crystal, symmetry, functional, remark, energy of mixing from Ti5In2Bi and Ti5In2As in the I4/mmm structure [meV/atom]
Ti15In6Bi2As, Fmmm, HSE06 hybrid DFT, doubtful: it includes the strain energy of another functional's geometry, 2.905